Relaxed structures from a DFT study of Cd on Ga's site at the Ga core of the 30° Shockley partial in GaSb (F-43m)

They can include metastable forms and reference structures, such as a clean host or a free molecule. Learned potentials proposed many of the starting structures, and made any amorphous part.

The defect in the dipole's cell (CdGa287Sb288, charge +1), relaxed in r2SCAN:
576
Lattice="23.1983 -21.2788 1.0439 21.9976 21.2788 -0.9209 0 0 17.3492" pbc="T T T"
Sb 13.516 10.172 -0.379
Ga 31.073 11.068 -0.315
Sb 18.606 6.634 -0.193
Sb 26.128 6.623 -0.154
Ga 21.115 7.511 -0.157
Ga 28.619 7.513 -0.205
Sb 21.085 10.166 -0.177
Sb 28.589 10.162 -0.221
Ga 16.042 11.044 -0.248
Ga 23.591 11.047 -0.169
Sb 16.071 13.708 -0.225
Ga 18.592 14.592 -0.152
Ga 26.09 14.589 -0.167
Sb 23.704 3.084 -0.063
Ga 18.674 3.982 -0.118
Ga 26.194 3.971 -0.083
Sb 23.591 13.703 -0.139
Sb 26.119 17.244 -0.093
Sb 18.658 17.25 -0.073
Ga 21.18 18.153 -0.04
Sb 21.342 -0.45 0.082
Ga 16.465 0.449 0.066
Ga 23.832 0.432 0.067
Ga 21.496 -3.101 0.201
Sb 14.021 -0.481 0.153
Ga 14.037 -3.143 0.305
Ga 29.042 -3.114 0.295
Sb 31.682 -7.524 0.45
Ga 11.608 -6.824 0.499
Sb 11.627 -4.212 0.507
Sb 34.213 -3.908 0.471
Sb 9.077 -7.58 0.636
Ga 34.201 -6.591 0.555
Ga 6.606 -3.128 0.767
Ga 36.762 -3.036 0.907
Sb 6.65 -0.452 0.924
Ga 4.215 0.481 1.03
Sb 44.596 -0.459 1.16
Ga 42.123 0.45 1.214
Sb 36.911 -0.378 1.323
Sb 4.568 3.12 1.297
Ga 7.124 3.985 1.372
Sb 7.179 6.646 1.48
Ga 37.314 4.059 1.597
Sb 37.354 6.698 1.646
Ga 9.716 7.491 1.697
Sb 12.361 3.043 1.834
Sb 34.823 3.242 1.829
Ga 32.335 7.615 1.833
Sb 32.33 10.242 1.843
Ga 12.255 11.084 1.763
Sb 14.812 6.631 1.869
Sb 17.313 10.168 1.933
Sb 10.366 -0.673 2.001
Ga 14.868 3.972 1.955
Ga 29.935 3.99 2.032
Sb 22.374 6.625 2.023
Sb 29.878 6.646 1.958
Ga 17.33 7.51 1.96
Ga 24.874 7.506 2.016
Sb 24.84 10.159 1.997
Ga 19.827 11.049 1.988
Ga 27.337 11.041 1.956
Sb 19.842 13.707 2.019
Sb 27.329 13.691 1.983
Ga 22.352 14.594 2.04
Sb 19.944 3.09 2.077
Sb 27.454 3.09 2.093
Ga 22.443 3.972 2.093
Sb 22.404 17.251 2.12
Ga 24.91 18.151 2.103
Sb 32.495 -0.443 2.2
Ga 27.562 0.437 2.239
Ga 22.768 -17.264 2.334
Sb 25.091 -0.46 2.253
Sb 17.615 -0.447 2.296
Ga 12.735 0.436 2.265
Ga 20.104 0.443 2.255
Sb 20.264 -18.165 2.36
Sb 22.834 -14.61 2.422
Ga 25.345 -13.727 2.438
Ga 22.824 -6.644 2.447
Sb 22.761 -3.991 2.382
Ga 17.756 -3.099 2.4
Ga 25.26 -3.112 2.394
Ga 17.848 -13.702 2.483
Sb 17.851 -11.054 2.516
Sb 25.366 -11.07 2.474
Ga 20.35 -10.174 2.471
Ga 27.881 -10.194 2.525
Sb 20.324 -7.523 2.458
Sb 27.87 -7.535 2.503
Ga 15.314 -6.653 2.536
Sb 15.274 -4.001 2.484
Sb 30.34 -3.991 2.501
Ga 30.385 -6.652 2.589
Ga 10.335 -3.261 2.612
Ga 32.846 -3.066 2.559
Ga 34.796 0.718 2.634
Sb 32.94 -11.108 2.694
Ga 12.846 -10.204 2.662
Sb 12.833 -7.566 2.694
Sb 35.475 -7.516 2.753
Ga 7.822 -6.711 2.823
Sb 7.839 -4.069 2.882
Ga 38.007 -6.661 2.97
Sb 38.064 -3.996 3.042
Ga 8.108 0.452 2.987
Ga 40.613 -3.128 3.145
Sb 3.06 -0.46 3.204
Ga 0.593 0.457 3.257
Sb 40.884 -0.47 3.36
Ga 38.418 0.405 3.416
Sb 8.433 3.066 3.528
Sb 38.543 3.091 3.703
Ga 36.11 7.569 3.834
Ga 10.999 3.879 3.926
Sb 10.995 6.569 3.898
Ga 33.623 4.184 3.994
Sb 33.588 6.791 3.985
Ga 13.515 7.492 4.011
Sb 13.518 10.171 3.957
Ga 31.08 11.082 4.033
Sb 18.6 6.626 4.146
Ga 28.624 7.525 4.129
Sb 28.593 10.175 4.118
Ga 16.04 11.05 4.086
Sb 16.064 13.716 4.106
Sb 16.152 3.089 4.168
Sb 31.209 3.098 4.18
Ga 18.666 3.972 4.224
Sb 26.134 6.629 4.187
Ga 21.109 7.509 4.183
Sb 21.086 10.165 4.161
Ga 23.592 11.049 4.168
Sb 23.602 13.707 4.198
Ga 18.586 14.59 4.189
Ga 26.105 14.596 4.17
Sb 26.155 17.255 4.243
Sb 23.711 3.088 4.276
Ga 26.2 3.976 4.253
Sb 18.645 17.249 4.269
Ga 21.164 18.15 4.301
Sb 21.385 -0.45 4.421
Sb 28.809 -0.456 4.431
Ga 16.295 0.446 4.433
Ga 23.865 0.438 4.415
Ga 31.279 0.42 4.38
Sb 24.004 -18.16 4.493
Ga 19.026 -17.265 4.547
Ga 26.525 -17.26 4.517
Ga 21.507 -3.102 4.542
Sb 13.793 -0.474 4.546
Sb 19.085 -14.608 4.63
Sb 26.597 -14.605 4.61
Ga 21.586 -13.72 4.599
Sb 21.599 -11.064 4.636
Ga 24.105 -10.183 4.639
Sb 24.086 -7.527 4.624
Ga 19.075 -6.641 4.629
Sb 19.017 -3.99 4.568
Sb 26.538 -3.998 4.583
Ga 14.009 -3.122 4.646
Ga 29.042 -3.103 4.631
Ga 29.121 -13.728 4.681
Sb 29.155 -11.064 4.707
Ga 16.605 -10.175 4.696
Sb 16.581 -7.527 4.689
Ga 26.596 -6.653 4.656
Sb 14.119 -11.078 4.79
Ga 31.681 -10.187 4.833
Sb 31.695 -7.509 4.78
Ga 11.543 -6.641 4.847
Sb 34.244 -3.887 4.785
Ga 34.215 -6.575 4.879
Sb 11.521 -3.973 4.86
Sb 9.065 -7.555 4.983
Ga 6.667 -3.143 5.099
Ga 36.82 -3.091 5.216
Sb 6.917 -0.477 5.205
Ga 34.904 0.71 5.164
Ga 4.418 0.453 5.327
Sb 44.533 -0.461 5.52
Sb 37.198 -0.464 5.605
Ga 42.067 0.455 5.573
Sb 4.595 3.111 5.624
Ga 7.138 3.979 5.691
Sb 7.191 6.643 5.804
Ga 37.353 4.078 5.886
Sb 37.369 6.712 5.976
Ga 9.723 7.494 6.027
Sb 34.887 3.209 6.072
Ga 12.255 11.089 6.097
Sb 12.322 3.024 6.191
Sb 14.799 6.615 6.212
Ga 32.345 7.594 6.179
Sb 32.335 10.227 6.187
Ga 14.847 3.95 6.3
Ga 29.939 3.991 6.323
Sb 29.879 6.646 6.291
Ga 17.32 7.501 6.297
Sb 17.309 10.162 6.265
Sb 24.837 10.159 6.336
Ga 19.824 11.045 6.325
Ga 27.334 11.038 6.297
Sb 27.322 13.687 6.33
Sb 19.947 3.092 6.413
Sb 27.46 3.09 6.43
Ga 22.445 3.974 6.429
Sb 22.373 6.627 6.36
Ga 24.872 7.507 6.351
Sb 19.843 13.704 6.354
Ga 22.354 14.594 6.373
Sb 22.41 17.252 6.449
Ga 24.917 18.158 6.429
Sb 32.774 -0.371 6.47
Sb 17.639 -0.454 6.569
Sb 25.113 -0.454 6.61
Ga 20.116 0.444 6.557
Ga 27.596 0.438 6.593
Sb 20.26 -18.161 6.696
Ga 22.767 -17.259 6.674
Sb 22.769 -3.986 6.725
Ga 17.755 -3.105 6.724
Ga 25.271 -3.107 6.734
Sb 22.832 -14.604 6.759
Ga 17.863 -13.694 6.813
Ga 25.342 -13.714 6.776
Sb 25.371 -11.057 6.81
Ga 20.356 -10.169 6.811
Sb 20.328 -7.518 6.801
Sb 27.887 -7.518 6.838
Ga 22.829 -6.639 6.788
Sb 15.274 -4.008 6.803
Sb 30.377 -3.962 6.825
Ga 12.57 0.421 6.766
Sb 17.857 -11.047 6.855
Ga 27.888 -10.179 6.864
Ga 15.319 -6.66 6.859
Ga 30.406 -6.629 6.919
Ga 32.888 -3.016 6.865
Sb 32.943 -11.105 7.028
Ga 12.847 -10.214 6.956
Sb 12.836 -7.575 6.955
Sb 35.473 -7.51 7.087
Ga 10.305 -3.255 7.139
Ga 7.813 -6.714 7.176
Ga 38.008 -6.674 7.315
Sb 7.814 -4.078 7.261
Sb 38.066 -4.011 7.392
Ga 40.607 -3.127 7.493
Sb 3.107 -0.451 7.469
Ga 0.633 0.459 7.543
Ga 7.938 0.479 7.495
Sb 40.845 -0.463 7.738
Sb 10.29 -0.665 7.752
Ga 38.396 0.496 7.778
Sb 8.394 3.089 7.884
Sb 38.542 3.147 8.035
Sb 10.984 6.577 8.239
Ga 36.116 7.587 8.162
Ga 10.977 3.892 8.275
Ga 33.631 4.059 8.265
Sb 33.626 6.705 8.303
Ga 13.508 7.496 8.349
Sb 13.515 10.174 8.293
Ga 16.043 11.039 8.422
Ga 31.07 11.072 8.366
Sb 16.072 13.702 8.442
Sb 16.169 3.087 8.504
Sb 31.187 3.127 8.511
Sb 18.603 6.637 8.483
Sb 26.127 6.626 8.523
Ga 21.112 7.513 8.52
Ga 28.619 7.51 8.464
Sb 21.083 10.168 8.5
Sb 28.589 10.16 8.454
Ga 23.588 11.049 8.507
Sb 23.589 13.705 8.539
Ga 18.592 14.591 8.524
Ga 26.089 14.591 8.51
Ga 31.444 0.486 8.631
Sb 23.707 3.085 8.611
Ga 18.671 3.984 8.558
Ga 26.198 3.974 8.585
Sb 26.117 17.246 8.585
Sb 18.659 17.251 8.606
Ga 21.183 18.152 8.637
Sb 28.945 -0.447 8.741
Ga 23.832 0.434 8.749
Ga 16.458 0.45 8.742
Sb 24.012 -18.159 8.824
Ga 26.534 -17.263 8.843
Sb 14.016 -0.481 8.829
Sb 21.342 -0.449 8.761
Ga 19.046 -17.254 8.889
Sb 26.602 -14.606 8.937
Ga 21.592 -13.714 8.938
Sb 19.003 -3.984 8.905
Sb 26.563 -3.983 8.919
Ga 21.496 -3.1 8.877
Sb 19.09 -14.599 8.969
Ga 29.128 -13.738 9.011
Sb 21.607 -11.059 8.973
Sb 29.157 -11.071 9.042
Ga 16.597 -10.175 9.032
Ga 24.114 -10.176 8.977
Sb 16.567 -7.525 9.029
Sb 24.1 -7.519 8.961
Ga 19.062 -6.637 8.967
Ga 26.612 -6.641 8.991
Ga 14.035 -3.143 8.98
Ga 29.079 -3.101 8.963
Sb 14.097 -11.048 9.125
Sb 31.691 -7.511 9.118
Sb 34.22 -3.897 9.117
Ga 31.681 -10.191 9.169
Ga 11.607 -6.823 9.174
Ga 34.211 -6.588 9.221
Sb 11.625 -4.211 9.182
Sb 9.075 -7.576 9.316
Ga 6.604 -3.125 9.446
Ga 36.78 -3.131 9.554
Sb 6.648 -0.45 9.604
Ga 4.212 0.482 9.712
Sb 44.608 -0.46 9.84
Sb 37.112 -0.467 9.902
Ga 42.141 0.455 9.893
Sb 4.566 3.121 9.973
Ga 7.123 3.986 10.047
Ga 37.381 4.092 10.247
Sb 7.178 6.646 10.154
Sb 37.368 6.724 10.312
Ga 34.87 0.721 10.447
Ga 9.715 7.491 10.371
Ga 12.252 11.084 10.436
Sb 12.36 3.043 10.509
Sb 34.869 3.313 10.487
Sb 14.81 6.633 10.543
Ga 32.357 7.578 10.481
Sb 32.339 10.214 10.505
Ga 14.866 3.974 10.63
Sb 29.886 6.643 10.626
Ga 17.328 7.514 10.636
Sb 17.309 10.172 10.61
Ga 27.336 11.04 10.63
Sb 10.365 -0.673 10.678
Ga 29.936 3.99 10.691
Sb 22.372 6.626 10.698
Ga 24.871 7.507 10.69
Sb 24.839 10.16 10.672
Ga 19.824 11.051 10.665
Sb 19.838 13.71 10.698
Sb 27.329 13.691 10.659
Ga 22.348 14.596 10.718
Sb 19.942 3.092 10.75
Sb 27.459 3.087 10.759
Ga 22.442 3.974 10.765
Sb 22.4 17.253 10.801
Ga 24.907 18.152 10.781
Sb 25.136 -0.455 10.908
Sb 32.601 -0.448 10.938
Ga 12.733 0.437 10.941
Ga 20.096 0.444 10.927
Ga 27.629 0.435 10.878
Sb 20.27 -18.159 11.037
Ga 22.775 -17.26 11.011
Sb 17.61 -0.449 10.969
Sb 22.838 -14.605 11.096
Ga 25.349 -13.722 11.112
Sb 25.372 -11.063 11.148
Ga 20.357 -10.168 11.144
Sb 20.33 -7.517 11.131
Ga 22.831 -6.638 11.118
Sb 22.771 -3.985 11.053
Ga 17.753 -3.101 11.074
Ga 25.273 -3.107 11.062
Ga 17.867 -13.691 11.155
Sb 17.858 -11.046 11.188
Ga 27.888 -10.186 11.199
Sb 27.883 -7.524 11.177
Ga 15.313 -6.656 11.209
Sb 15.272 -4.004 11.157
Sb 30.371 -3.978 11.176
Ga 12.848 -10.211 11.331
Ga 30.402 -6.645 11.264
Ga 10.334 -3.261 11.288
Ga 32.905 -3.102 11.255
Sb 32.938 -11.108 11.367
Sb 12.833 -7.572 11.366
Sb 35.469 -7.514 11.43
Ga 7.821 -6.709 11.501
Ga 38.008 -6.689 11.642
Sb 7.838 -4.067 11.559
Sb 38.066 -4.03 11.718
Ga 8.109 0.453 11.665
Ga 40.602 -3.126 11.82
Sb 3.052 -0.46 11.886
Ga 0.582 0.457 11.945
Sb 40.858 -0.459 12.019
Ga 38.411 0.491 12.1
Sb 8.432 3.067 12.203
Sb 38.535 3.149 12.4
Ga 36.12 7.565 12.512
Ga 10.999 3.88 12.601
Sb 10.994 6.57 12.573
Sb 33.6 6.761 12.643
Sb 13.515 10.173 12.633
Ga 33.585 4.143 12.696
Ga 13.514 7.494 12.686
Ga 31.088 11.065 12.697
Sb 16.152 3.089 12.842
Sb 18.598 6.628 12.821
Ga 28.628 7.522 12.8
Sb 21.085 10.165 12.836
Sb 28.595 10.172 12.788
Ga 23.591 11.05 12.844
Ga 16.037 11.054 12.766
Sb 16.056 13.72 12.793
Ga 26.105 14.595 12.845
Sb 23.712 3.087 12.943
Sb 31.174 3.11 12.87
Ga 18.666 3.973 12.898
Ga 26.2 3.974 12.921
Sb 26.137 6.627 12.856
Ga 21.108 7.509 12.858
Sb 23.601 13.707 12.873
Ga 18.578 14.598 12.865
Sb 26.155 17.254 12.918
Sb 18.632 17.259 12.951
Ga 21.154 18.153 12.979
Sb 21.392 -0.451 13.081
Sb 28.841 -0.464 13.086
Ga 16.294 0.445 13.108
Ga 23.875 0.437 13.063
Ga 31.308 0.458 13.105
Sb 24.001 -18.16 13.173
Ga 19.04 -17.256 13.228
Ga 26.523 -17.261 13.194
Sb 19.017 -3.99 13.239
Ga 21.509 -3.102 13.211
Sb 13.793 -0.476 13.221
Sb 19.089 -14.599 13.309
Sb 26.594 -14.607 13.285
Ga 21.59 -13.716 13.274
Sb 21.601 -11.06 13.31
Ga 24.108 -10.181 13.312
Sb 24.088 -7.525 13.297
Ga 26.598 -6.654 13.328
Ga 19.076 -6.642 13.301
Sb 26.543 -3.996 13.254
Ga 14.009 -3.124 13.32
Ga 29.054 -3.117 13.307
Ga 29.118 -13.731 13.355
Sb 29.152 -11.068 13.383
Ga 16.605 -10.177 13.37
Sb 16.581 -7.529 13.362
Sb 14.117 -11.081 13.462
Ga 31.679 -10.194 13.509
Sb 31.689 -7.518 13.462
Ga 11.545 -6.647 13.52
Sb 11.522 -3.978 13.534
Sb 34.242 -3.904 13.5
Ga 34.21 -6.59 13.568
Sb 9.069 -7.568 13.651
Ga 6.667 -3.142 13.775
Ga 36.83 -3.134 13.894
Sb 6.916 -0.477 13.881
Ga 4.417 0.453 14.004
Sb 37.218 -0.519 14.207
Sb 44.494 -0.456 14.2
Ga 42.012 0.451 14.269
Sb 4.595 3.109 14.3
Ga 7.138 3.978 14.366
Sb 7.189 6.641 14.479
Ga 37.353 4.131 14.606
Sb 37.383 6.753 14.667
Ga 9.722 7.491 14.702
Cd 34.858 0.667 14.771
Sb 34.864 3.376 14.827
Ga 12.253 11.083 14.775
Sb 12.323 3.024 14.865
Sb 14.799 6.616 14.886
Ga 32.354 7.575 14.853
Sb 17.307 10.164 14.943
Sb 32.339 10.212 14.853
Ga 14.848 3.95 14.974
Ga 29.917 4 15.035
Sb 22.376 6.625 15.032
Sb 29.878 6.65 14.966
Ga 17.32 7.503 14.973
Ga 24.875 7.504 15.023
Sb 24.839 10.157 15.008
Ga 19.823 11.047 14.999
Ga 27.336 11.035 14.969
Sb 19.841 13.706 15.026
Sb 27.324 13.684 15.002
Ga 22.352 14.595 15.047
Sb 19.948 3.091 15.085
Sb 27.446 3.086 15.101
Ga 22.447 3.972 15.101
Sb 22.407 17.253 15.122
Ga 24.915 18.158 15.102
Sb 17.644 -0.454 15.24
Ga 20.123 0.442 15.223
Ga 27.578 0.433 15.241
Sb 25.099 -0.458 15.262
Sb 32.492 -0.511 15.3
Sb 20.247 -18.166 15.383
Ga 22.757 -17.266 15.352
Sb 22.823 -14.612 15.437
Sb 22.766 -3.986 15.395
Ga 17.756 -3.106 15.397
Ga 25.266 -3.109 15.404
Ga 12.572 0.421 15.44
Ga 17.877 -13.672 15.496
Ga 25.333 -13.726 15.452
Sb 25.357 -11.072 15.486
Sb 17.863 -11.031 15.532
Ga 20.361 -10.161 15.486
Ga 27.873 -10.203 15.54
Sb 20.329 -7.512 15.475
Sb 27.859 -7.548 15.515
Ga 15.319 -6.661 15.534
Ga 22.83 -6.638 15.461
Sb 15.275 -4.009 15.476
Sb 30.325 -4.027 15.515
Ga 12.848 -10.218 15.632
Sb 12.837 -7.579 15.63
Ga 30.372 -6.679 15.603
Ga 32.829 -3.124 15.59
Sb 32.94 -11.109 15.705
Sb 35.468 -7.517 15.774
Ga 7.816 -6.72 15.844
Ga 10.307 -3.257 15.813
Sb 7.817 -4.082 15.932
Ga 37.997 -6.665 16.007
Sb 38.042 -4.001 16.104
Sb 3.098 -0.451 16.14
Ga 40.584 -3.12 16.176
Ga 0.62 0.457 16.214
Ga 7.942 0.479 16.168
Sb 10.293 -0.666 16.424
Sb 40.766 -0.455 16.44
Ga 38.274 0.464 16.504
Sb 8.395 3.09 16.558
Sb 38.51 3.13 16.734
Ga 10.978 3.892 16.95
Sb 10.984 6.577 16.915
Ga 36.103 7.591 16.859
Ga 33.601 4.112 17.025
Sb 33.599 6.744 17.019
Ga 13.509 7.495 17.024
Sb 16.172 3.086 17.178
Sb 31.167 3.12 17.197
Sb 28.803 -0.464 17.441
Ga 31.25 0.468 17.382
Sb 24.009 -18.162 17.5
Ga 26.531 -17.266 17.518
Ga 19.016 -17.265 17.571
Sb 26.598 -14.611 17.613
Ga 21.581 -13.723 17.616
Sb 21.599 -11.066 17.65
Sb 24.085 -7.53 17.637
Ga 19.062 -6.637 17.642
Sb 19.003 -3.984 17.58
Sb 26.535 -4 17.596
Sb 19.079 -14.607 17.65
Ga 29.124 -13.743 17.687
Sb 29.152 -11.078 17.718
Ga 16.595 -10.172 17.711
Ga 24.104 -10.186 17.653
Sb 16.566 -7.523 17.705
Ga 26.594 -6.656 17.669
Sb 14.094 -11.044 17.808
Ga 31.676 -10.199 17.847
